Computed values

* Cd2CuP2O8 [P-1], (001) surface, 13.0 Å film: r²SCAN electron affinity 4.9 eV